First-principles data

With r2SCAN, we obtain for Cu2InGaSe4 (I-42m) a volume of 23 Å³/atom.